Simulation summary

VOF in Pnma, #62 | MACE-MPA-0 (machine-learned potential) | volume per atom 10 A^3/atom
LaNi4Si2 in I4/mcm, #140 | DFT-r2SCAN | volume per atom 14 A^3/atom